Computed values

[HSE] 4H-SiC, (Be_Si–As_Si) defect complex, 4H polytype, charge 0, spin 1/2, on the hexagonal site of Si and the quasi-cubic site of Si, about C1 symmetry, nucleus: Si with 4 C at 1.86 to 1.90 Å, 1.86 Å from the atom with the most spin, the 3rd highest in isotropic coupling's size of 3 such (remark: the isotropic part lacks core polarization): ²⁹Si Fermi contact term = 25.2 MHz, anisotropic part b of the silicon-29 hyperfine interaction (where A∥ = a + 2b) = 0.56 MHz
[r²SCAN on HSE06 geometries] alpha-quartz SiO2, (V_O–S_O) defect complex, charge -1, spin 1/2, about C1 symmetry, nucleus: Si with 3 O at 1.66 to 1.68 Å and 1 Si at 2.37 Å, 2.37 Å from the atom with the most spin (remark: a lower, rearranged state exists; the isotropic part lacks core polarization): ²⁹Si Fermi contact term = -490 MHz, anisotropic part b of the silicon-29 hyperfine interaction (where A∥ = a + 2b) = -26.8 MHz
[HSE] diamond cubic Si (space group Fd-3m), interstitial Cu, charge 0, spin 1/2, about Td symmetry, nucleus: Si with 4 Si at 2.35 to 2.36 Å, 4.78 Å from the atom with the most spin, mean of 4 alike (remark: probably depends on the cell's size; the isotropic part lacks core polarization): ²⁹Si Fermi contact term = -66.5 MHz, anisotropic part b of the silicon-29 hyperfine interaction (where A∥ = a + 2b) = -2.11 MHz
[HSE] HfSiO4 (space group I41/amd), F on O's site next to Ti on Hf's site, charge -1, spin 1, about Cs symmetry, nucleus: Si with 4 O at 1.61 to 1.64 Å, 3.61 Å from the atom with the most spin (remark: the isotropic part lacks core polarization): ²⁹Si Fermi contact term = -2.27 MHz, anisotropic part b of the silicon-29 hyperfine interaction (where A∥ = a + 2b) = -0.31 MHz
[DD-PBE0 on HSE06 geometries] zinc-blende SiGe (space group F-43m), Hg on Si's site, an ordered alloy, charge -1, spin 1/2, about Cs symmetry, nucleus: Si with 4 Ge at 2.38 to 2.41 Å, 6.2 Å from the atom with the most spin (remark: sensitive to the k-mesh; the isotropic part lacks core polarization): ²⁹Si Fermi contact term = -8.65 MHz, anisotropic part b of the silicon-29 hyperfine interaction (where A∥ = a + 2b) = -3.04 MHz
[r²SCAN on HSE06 geometries] GaN, (Si_Ga–Li_Ga) defect complex, charge 0, spin 1/2, about Cs symmetry, nucleus: Si with 4 N at 1.73 to 1.79 Å, part of the defect, 5.13 Å from the atom with the most spin (remark: the isotropic part lacks core polarization): ²⁹Si Fermi contact term = -0.11 MHz, anisotropic part b of the silicon-29 hyperfine interaction (where A∥ = a + 2b) = -0.16 MHz
[HSE] β-Si3N4, (Mg_Si–Hf_Si) defect complex, charge -1, spin 1/2, about Cs symmetry, nucleus: Si with 4 N at 1.64 to 1.77 Å, 3.43 Å from the atom with the most spin, mean of 2 alike (remark: the isotropic part lacks core polarization): ²⁹Si Fermi contact term = 3.61 MHz, anisotropic part b of the silicon-29 hyperfine interaction (where A∥ = a + 2b) = -0.49 MHz
[PBEsol on HSE06 geometries] AlN, (Si_Al–Be_Al) defect complex, charge +1, spin 1/2, about Cs symmetry, nucleus: Si with 4 N at 1.77 to 1.78 Å, part of the defect, 4.97 Å from the atom with the most spin (remark: the isotropic part lacks core polarization): ²⁹Si Fermi contact term = -0.27 MHz, anisotropic part b of the silicon-29 hyperfine interaction (where A∥ = a + 2b) = -0.35 MHz
[DD-PBE0 on HSE06 geometries] sinoite (Si2N2O), (F_O–F_O) defect complex, charge -1, spin 1/2, about Cs symmetry, nucleus: Si with 3 N at 1.77 to 1.80 Å and 2 F at 1.89 to 1.91 Å, with the most spin, mean of 2 alike (remark: this charge is never the stable one; the isotropic part lacks core polarization): ²⁹Si Fermi contact term = -290 MHz, anisotropic part b of the silicon-29 hyperfine interaction (where A∥ = a + 2b) = -24.6 MHz